HSEsol predicts that Ni3VSe4 (P-42m) (ε_biax = +2% in the (001) plane) has a calculated E_g of 0.00 eV.